DFT results

Task: estimate the DFT (r2SCAN) result for F on O's site in wurtzite BeO in P63mc (charge -1) (remark: such values missed their lab check, which had only other elements; functionals differ on Be's initial-state shifts).
Answer: initial-state ΔBE(Be 1s) vs. defect-free crystal (single atom at r = 1.5 Å from defect center) -0.39 eV, mean initial-state Be 1s binding energy shift of 2 atoms at 1.8 Å from the defect centre, relative to the pristine crystal -0.20 eV, initial-state Be 1s core-level binding-energy shift relative to the perfect crystal (single atom 2.5 Å from the defect center, lower value of the 2 inequivalent sites at that distance) -1.24 eV, mean Be 1s BE shift vs. defect-free bulk in the initial-state approximation (2 atoms 2.5 Å from the defect centre, higher-valued of 2 groups at this distance) -0.33 eV, initial-state Be 1s core-level binding-energy shift relative to the perfect crystal (single atom 2.8 Å from the defect center, lower value of the 2 inequivalent sites at that distance) -1.42 eV and Be 1s BE shift vs. defect-free bulk in the initial-state approximation (single atom 2.8 Å from the defect centre, higher-valued of 2 environments at this distance) -0.52 eV